Simulation summary

rVV10 gives AsSe₂S₃F (space group P1) a formation energy per atom of -0.41 eV/atom.
MACE-MPA-0 (machine-learned potential) gives BiSr₂SbO₆ (space group C2/m) a Debye temperature ΘD from the average sound velocity of 347.6 K.
rVV10 predicts that SnNaBr₃ (space group Cmc2₁) has a hole effective mass (harmonic mean over directions) of 1.117 m_e.
r2SCAN gives double perovskite TaLa₂NaO₆ ((010)-plane biaxial strain: -0.8%) a lowest optical phonon frequency at Γ (imaginary shown as negative) of 63.98 cm^-1, an orientationally averaged electronic relative permittivity εr,∞ of 4.208 and a static refractive index n(0) averaged over directions of 2.051.